Calculated properties

CsCl-type PbS / DFT-r2SCAN / lattice constant a 3.637 Å / density 8.261 g/cm³ / mean distance to the nearest neighbour 3.149 Å / shortest distance from S to its first shell of neighbours 3.149 Å / longest distance from S to its first shell of neighbours 3.149 Å; vs experiment: PbS (phase not stated): density = 7500 kg/m³ (cubic)